Computed values

Calculations on NiTiTe₂ (space group Cmce) with r2SCAN+rVV10 yield an average interband ε₂ between 800 and 2500 nm of 16.
With r2SCAN meta-GGA, we obtain for LaNi₂ (space group P6/mmm) an average interband ε₂ between 800 and 2500 nm of 35.
With r2SCAN+rVV10, we obtain for AgAu₂GeSe₄ (space group I222) an average interband ε₂ between 800 and 2500 nm of 5.8.
Calculations on ordered Mg₀.₂Zn₀.₈Pd (space group P4/mmm) with r2SCAN meta-GGA yield an average interband ε₂ between 800 and 2500 nm of 20.